First-principles data

[r2SCAN molecular dynamics] rearranged form of bare monoclinic HfO2(001), then modified (O replaced by 2 Br: 2.8 per nm²), recoil ejection of HfBr from the surface, kick along the outward normal to the group HfBr as a whole, which has 3 Hf-O and 1 Hf-Br bonds to the surface and whose Hf lies 2.47 Å below the highest atom, 1.06 nm² cell at 0 K, one trajectory after a recoil of 15.04 eV, the departing fragment being the kicked atoms with any ligands that hung on them, less any that have broken away (remark: may be off, as the trajectory didn't conserve energy well): kinetic energy of the leaving fragment in the normal direction, t = 190.48 fs = 1.10 eV
[optB88-vdW//rev-vdW-DF2] dissociation of adsorbed CH3CCH into adsorbed CH3CC and H on the Hf/N-terminated HfN(100) surface (remark: not checked against measurements): ΔEr (each adsorbed species calculated separately) = -0.03 eV
[ωB97M-V/C-PCM//B3LYP-D4] the aqueous cleavage of the Y-O bond of Y(OH)2(H2O)-OY(OH)2(H2O) (a cluster model of Y2O3) by HCl, 3 further explicit waters, etchant at 1 mol/L, its parts already together, a path on which the metal first binds the new group (remark: this method missed its lab check; includes the metal's uptake of water; the metal may hold too few waters; forms with a further bridge, which can be much lower, were left out): G(intermediate) − G(separated reactants) at 25 °C (bond intact, new non-aqua ligand on the metal) = -213.4 kJ/mol, ΔG(separated reactants → product complex) at 25 °C = -159.3 kJ/mol
[r2SCAN+rVV10 with HSE06 band edges] As2Se3 (space group C2/m), interstitial Ag (remark: a lower state may be missing; less sure for a partly filled d or f shell; a charge may not be stable; this method missed its lab check): (3-/1-) defect level above the top of the valence band = 1.06 eV, (3-/1-) defect level below the bottom of the conduction band = 0.00 eV